zircon-type hafnium(IV) silicate, P–La complex (P<sub>Si</sub>–La<sub>Hf</sub>), charge -2, atom: P with 3 O at 1.57 Å and 1 Si at 2.30 Å, part of the defect by HSE06 ΔSCF on r2SCAN geometries (remark: such values missed their lab check, which had only other elements) → P 2p core-level binding energy shift relative to substitutional P on the Si site in charge state +1 -3.18 eV
zinc-blende gallium monophosphide, O–O complex (O<sub>P</sub>–O<sub>P</sub>), charge +2, atom: P with 4 Ga at 2.35 to 2.43 Å, 3.7 Å from the defect by PBEsol ΔSCF on r2SCAN geometries (remark: such values missed their lab check, which had only other elements; one k-point can split like atoms by about 0.3 eV) → ΔE<sub>B</sub>(P 2p) relative to the perfect crystal 0.56 eV
zinc-blende indium monophosphide, H–B complex (H<sub>i</sub>–B<sub>In</sub>), charge -1, atom: P with 1 B at 2.05 Å and 3 In at 2.57 to 2.60 Å, 2.0 Å from the defect by r2SCAN ΔSCF (remark: such values missed their lab check, which had only other elements; one k-point can split like atoms by about 0.3 eV) → ΔE<sub>B</sub>(P 2p) relative to the perfect crystal -0.01 eV, initial-state contribution to the P 2p core-level shift relative to the perfect crystal -0.02 eV, screening contribution to the P 2p binding-energy shift with respect to the pristine crystal 0.01 eV